DFT results

Task: estimate the DFT-PBEsol result for Tl2BaCd2Se4 in C2/m.
Answer: calculated lowest direct bandgap 1.444 eV

Task: estimate the HSEsol result for Zr2Y2O7 pyrochlore (ε_[001] = +1.2%, uniaxial).
Answer: calculated lowest direct bandgap 4.391 eV

Task: estimate the hybrid DFT (HSE06) result for Ba4SnGe3O12 in P1 (+1% biaxial strain in the (001) plane).
Answer: calculated lowest direct bandgap 4.769 eV, energy relative to the unstrained structure 0.738 meV per atom and average in-plane stress (tensile positive) 0.909 GPa

Task: estimate the DFT (r2SCAN) result for orthorhombic Cd2GeSe4 in Aem2 (remark: doubtful: the gap is so narrow that the bands may be crossed or inverted).
Answer: calculated lowest direct bandgap 0.190 eV

Q: What does DFT-PBEsol give for ZnTa2O6 in C2 (-2.4% biaxial strain in the (001) plane)?
A: The calculated lowest direct bandgap is 4.059 eV.
When unstrained ZnTa2O6 (Pbcn) is measured, the band gap is 4.36 eV.

Q: What does HSE06+D3(BJ) give for orthorhombic C2H6I5SeTa in Cmc2_1?
A: The calculated lowest direct bandgap is 1.980 eV and the harmonic average of the effective mass of holes over crystal directions is 1.466 m0.

Task: estimate the hybrid DFT (HSE06) result for Na3AuTe2 in I4132 (on the lattice of Ag3AuTe2).
Answer: calculated lowest direct bandgap 2.556 eV

Q: What does hybrid DFT (HSE06) give for Y2Si2O7 in P21/m (-1% biaxial strain in the (010) plane)?
A: The calculated lowest direct bandgap is 7.245 eV.

Task: estimate the hybrid DFT (HSE06) result for monoclinic GeAsS3 in C2/m (constrained to the SiAsS3 lattice).
Answer: calculated lowest direct bandgap 2.344 eV and median photon energy of the optical transitions 4.881 eV

Task: estimate the rMGGAC result for hexagonal ordered Cs0.5Rb0.5LaO2 in P-6m2.
Answer: calculated lowest direct bandgap 3.738 eV

Task: estimate the hybrid DFT (HSE06) result for zincblende Si0.5Ge0.5 in F-43m (ε_[001] = +1%, uniaxial).
Answer: calculated lowest direct bandgap 2.473 eV, harmonic average of the effective mass of holes over crystal directions 0.170 m0, energy relative to the unstrained structure 1.097 meV per atom and uniaxial stress (tension positive) 1.246 GPa

Q: What does DFT (r2SCAN) give for trigonal SrNa2Se2 in P-3m1 (+2% (11-20) biaxial strain, out-of-plane dimension fixed)?
A: The calculated lowest direct bandgap is 2.874 eV.

Q: What does hybrid DFT (HSE06) give for trigonal AlGa4BAs6 in P3m1?
A: The calculated lowest direct bandgap is 0.713 eV.

Q: What does HSE06+D3(BJ) give for C4H12F4O2Se2Sn2 in P-1?
A: The calculated lowest direct bandgap is 5.010 eV and the harmonic average of the effective mass of holes over crystal directions is 2.153 m0.

Q: What does CAM-B3LYP give for In7Te10 in R32 (at 4.5 GPa)?
A: The calculated lowest direct bandgap is 4.292 eV.

Q: What does r2SCAN+D3(BJ) give for monoclinic C2I4O2Pt2 in C2/c (-2.25% equibiaxial strain in (001))?
A: The calculated lowest direct bandgap is 1.877 eV.

Q: What does hybrid DFT (HSE06) give for monoclinic CdAg2SiS2Se2 in C2 (-0.8% equibiaxial strain in (001))?
A: The calculated lowest direct bandgap is 1.885 eV and the median photon energy of the optical transitions is 6.539 eV.

Task: estimate the DFT (r2SCAN) result for orthorhombic Cs2GeClBr3 in Immm (-2% equibiaxial strain in (001)).
Answer: calculated lowest direct bandgap 1.351 eV

Task: estimate the PBE0 result for trigonal Al2Mg2Se5 in P-3m1.
Answer: calculated lowest direct bandgap 2.882 eV

Q: What does hybrid DFT (HSE06) give for monoclinic HgPb2Sn2S5 in Cm?
A: The calculated lowest direct bandgap is 0.858 eV.

Q: What does hybrid DFT (HSE06) give for monoclinic ordered Cd0.75Zn0.25S0.5Te0.5 in Pm?
A: The calculated lowest direct bandgap is 1.117 eV.

Task: estimate the HSE12 result for TlCuSe in P63/mmc.
Answer: calculated lowest direct bandgap 1.203 eV and median photon energy of the optical transitions 4.304 eV

Q: What does DSH give for triclinic C10H8ClN3 in P-1?
A: The calculated lowest direct bandgap is 5.407 eV.

Task: estimate the EV93 result for cubic Pb2TiCaO6 in F-43m (constrained to the SrTiPb2O6 lattice).
Answer: calculated lowest direct bandgap 2.144 eV